Calculations on MoOCl₄* dissociation to MoOCl₃* + Cl* on Al/Mo(110) with 14.3 Al atoms/nm² (simulation cell of 1.12 nm² in the surface plane) with harmonic transition-state theory on RPBE//rev-vdW-DF2 (remark: may be too fast, as any rise to the separated fragments isn't counted) yield a base-10 logarithm of the reactive sticking coefficient at 300 °C of 0.0.